At the DFT-LDA level, monoclinic (P21/c) ZrO2 with La on 6.25% of the cation sites, Sc on 6.25% of the cation sites and compensating vacancies on 3.12% of the O sites (stress-free, one quasi-random Zr28La2Sc2O62 cell) (remark: not checked against measurements; a more distorted form of the stress-free polar phase is lower) shows an energy difference from the polar Pca2_1 phase, E − E(Pca2_1) of -20.0 meV per formula unit.
At the DFT-LDA level, monoclinic (P21/c) ZrO2 with Al on 12.5% of the cation sites and compensating vacancies on 3.12% of the O sites, with the dopants clustered on neighbouring sites (stress-free, Zr28Al4O62 cell) (remark: not checked against measurements) shows an energy difference from the polar Pca2_1 phase, E − E(Pca2_1) of -25.3 meV per formula unit.